SiAs (P63/mmc) by r²SCAN+rVV10 -> magnetization M 0.00 Bohr magnetons per atom
WSi (P213) by r²SCAN -> ΔHf -0.16 eV per atom
Zr2AsTe (P63/mmc) by r²SCAN -> ΔHf -1.19 eV per atom
langbeinite-type Cs2Mg2W3O12 by HSE06 -> calculated smallest valence-to-conduction band separation at the same k-point 6.41 eV
Lu2ScIr3 (P4/mmm) by r²SCAN -> ΔHf -1.04 eV per atom
CsKSnF4 (Pnma) by r²SCAN+rVV10 -> magnetization M 0.00 Bohr magnetons per atom
Ca2Ti3O8 (C2/m) by r²SCAN (remark: without LO-TO splitting) -> highest-frequency Γ mode without LO–TO splitting 697 cm-1
Ti3Rh4 (R-3) by r²SCAN -> magnetization M 0.00 Bohr magnetons per atom
In2AsP3O12 (P63) by r²SCAN -> magnetization M 0.00 Bohr magnetons per atom
CsCuC2 (P42/mmc) by r²SCAN+rVV10 -> magnetization M 0.00 Bohr magnetons per atom
Sn5O2(PO4)2 (C2) by r²SCAN -> ΔHf -1.78 eV per atom
CaYSi4 (P-3m1) by r²SCAN -> magnetization M 0.00 Bohr magnetons per atom
Ag2PtBr6 (P-3) by r²SCAN+rVV10 -> magnetization M 0.00 Bohr magnetons per atom
Li2ZnSi (P63/mmc) by anisotropic Eliashberg theory in r²SCAN -> superconducting transition temperature from anisotropic Eliashberg theory with the r2SCAN functional 0.0 K
MgHgSn (P4mm) by r²SCAN -> volume per atom 23.0 Å3/atom
Hf2Cd (I4/mmm) by r²SCAN -> ρ(300 K) for 8 nm × 8 nm wire from r2SCAN 46.1 micro-ohm cm